## Bi2TeS2 (space group Pnma)
r2SCAN results
mass density: 6.88 g/cm3
E$_{compound}$ − E$_{competing}$ phases: 43 meV per atom
cohesive energy: 2.88 eV atom⁻¹

## Pd$_{2}$Cu$_{5}$Be$_{5}$ (space group P-3m1, no. 164)
r2SCAN results
mass density: 7.56 g/cm3
E$_{compound}$ − E$_{competing}$ phases: 46 meV per atom
cohesive energy: 4.09 eV atom⁻¹
DOS(E$_{F}$): 0.30 per eV per atom

## Mn$_{2}$Ni$_{8}$Ga$_{3}$Al$_{2}$Si (space group P4mm, no. 99)
r2SCAN results
mass density: 7.70 g/cm3
E$_{compound}$ − E$_{competing}$ phases: 41 meV per atom
cohesive energy: 4.46 eV atom⁻¹
DOS(E$_{F}$): 0.48 per eV per atom

## InGaSe$_{2}$S (space group Cmc2$_{1}$, no. 36)
rev-vdW-DF2 results
mass density: 5.02 g/cm3
E$_{compound}$ − E$_{competing}$ phases: 6 meV per atom

## NaIr$_{2}$B$_{2}$ (space group I4/mmm, no. 139)
r2SCAN results
mass density: 9.12 g/cm3
cohesive energy: 5.85 eV atom⁻¹
DOS(E$_{F}$): 0.254 per eV per atom

## Ta10Co10AlGe9 (space group P-4)
r2SCAN results
mass density: 11.22 g/cm3
E$_{compound}$ − E$_{competing}$ phases: 41 meV per atom
cohesive energy: 5.95 eV atom⁻¹
DOS(E$_{F}$): 0.48 per eV per atom

## Zn$_{3}$Sn$_{2}$P$_{4}$Te (space group I-4m2, no. 119)
r²SCAN+rVV10 results
mass density: 4.87 g/cm3
E$_{compound}$ − E$_{competing}$ phases: 12 meV per atom
cohesive energy: 3.17 eV atom⁻¹

## ordered W$_{0.5}$Mo$_{0.5}$O$_{3}$ (space group P2$_{1}$/c, no. 14)
r2SCAN results
mass density: 5.85 g/cm3
E$_{compound}$ − E$_{competing}$ phases: 3 meV per atom
cohesive energy: 6.02 eV atom⁻¹

## BeSiSb$_{2}$ (space group Pmma, no. 51)
r2SCAN results
mass density: 4.77 g/cm3
E$_{compound}$ − E$_{competing}$ phases: 37 meV per atom
cohesive energy: 3.36 eV atom⁻¹

## CuGa$_{2}$AsSe$_{2}$ (space group I-4m2, no. 119)
r2SCAN results
mass density: 5.45 g/cm3
E$_{compound}$ − E$_{competing}$ phases: 12 meV per atom
cohesive energy: 3.44 eV atom⁻¹

## RbRhTe2 (space group P63/mmc)
r²SCAN+rVV10 results
mass density: 6.30 g/cm3
E$_{compound}$ − E$_{competing}$ phases: 12 meV per atom
cohesive energy: 3.61 eV atom⁻¹

## Sm$_{2}$BiTe (space group R-3m, no. 166)
r2SCAN results
mass density: 8.26 g/cm3
E$_{compound}$ − E$_{competing}$ phases: 4 meV per atom
DOS(E$_{F}$): 0.40 per eV per atom

## spinel cobalt orthosilicate
r2SCAN results
mass density: 5.18 g/cm3
cohesive energy: 5.53 eV atom⁻¹
expt.: density 5.173 g/cm³ (γ (spinel), 296 K, X-ray diffraction)

## α-vanadium(V) oxide (space group Pmmn, no. 59)
r2SCAN results
mass density: 3.39 g/cm3
E$_{compound}$ − E$_{competing}$ phases: 9 meV per atom
cohesive energy: 5.83 eV atom⁻¹
expt.: density 3.35 g/cm³ (298 K), cohesive energy 5.68 eV per atom (atomization enthalpy at 298 K, from measured heats, thermochemical cycle)

## PbPd$_{3}$O$_{8}$ (space group Pm, no. 6)
r2SCAN results
mass density: 7.10 g/cm3
E$_{compound}$ − E$_{competing}$ phases: 52 meV per atom
cohesive energy: 3.69 eV atom⁻¹

## InWN$_{2}$ (space group P-6m2, no. 187)
r2SCAN results
mass density: 10.37 g/cm3
E$_{compound}$ − E$_{competing}$ phases: 70 meV per atom
cohesive energy: 5.29 eV atom⁻¹
DOS(E$_{F}$): 0.27 per eV per atom

## Sb$_{2}$Se (space group P-3m1, no. 164)
r²SCAN+rVV10 results
mass density: 6.15 g/cm3
E$_{compound}$ − E$_{competing}$ phases: 20 meV per atom
cohesive energy: 2.90 eV atom⁻¹
DOS(E$_{F}$): 0.04 per eV per atom

## Sc$_{5}$Ni$_{2}$Au$_{3}$Sn$_{3}$Bi$_{2}$ (space group Imm2, no. 44)
HSE06 results
mass density: 8.77 g/cm3
E$_{compound}$ − E$_{competing}$ phases: 30 meV per atom

## Sr$_{2}$CaHgB$_{4}$O$_{10}$ (space group P-1, no. 2)
r2SCAN results
mass density: 4.35 g/cm3
E$_{compound}$ − E$_{competing}$ phases: 43 meV per atom
cohesive energy: 5.96 eV atom⁻¹

## aluminum nitride (space group P6$_{1}$22, no. 178)
r2SCAN results
mass density: 2.11 g/cm3
E$_{compound}$ − E$_{competing}$ phases: 746 meV per atom
cohesive energy: 5.08 eV atom⁻¹
expt.: AlN (P63mc): cohesive energy 1113 kJ/mol (heats of formation); AlN (wurtzite, P63mc): density 3.3 g/cm³ (298 K)

## SrZr$_{2}$N$_{3}$ (space group P-3m1, no. 164)
r2SCAN results
mass density: 6.34 g/cm3
E$_{compound}$ − E$_{competing}$ phases: -9 meV per atom
cohesive energy: 6.29 eV atom⁻¹
DOS(E$_{F}$): 0.22 per eV per atom

## V4P7 (space group P-42m)
r2SCAN results
mass density: 4.74 g/cm3
cohesive energy: 4.47 eV atom⁻¹
DOS(E$_{F}$): 0.178 per eV per atom

## CoFe$_{3}$Rh$_{8}$O$_{16}$ (space group P-4m2, no. 115)
r²SCAN+U results
mass density: 6.90 g/cm3
E$_{compound}$ − E$_{competing}$ phases: 35 meV per atom

## sodium tetrafluoroaluminate (space group Cmcm, no. 63)
r2SCAN results
mass density: 2.96 g/cm3
E$_{compound}$ − E$_{competing}$ phases: 2 meV per atom
cohesive energy: 4.97 eV atom⁻¹